Calculated properties

With HSE06, we obtain for a La dopant on a Hf site in ordered Hf0.5Zr0.5O2 (space group #7) (polar orthorhombic phase, Hf and Zr in alternate (001) planes, charge +1, spin 1, about C1 symmetry, nucleus: Zr with 7 O at 2.03 to 2.28 Å, 7.62 Å from the atom with the most spin) (remark: a lower, rearranged state exists; the defect's images may have set the spin's place; the isotropic part lacks core polarization) an anisotropic component (A∥ − A_iso)/2 of the ⁹¹Zr hyperfine tensor of -2.78 MHz. Calculations on interstitial F next to interstitial H in monoclinic ZrO2 (space group P21/c) (charge +1, spin 1/2, about C1 symmetry, nucleus: Zr with 7 O at 2.06 to 2.33 Å and 1 F at 2.25 Å, 2.23 Å from the atom with the most spin) with PBEsol on HSE06 geometries (remark: the isotropic part lacks core polarization) yield an anisotropic component (A∥ − A_iso)/2 of the ⁹¹Zr hyperfine tensor of -1.26 MHz.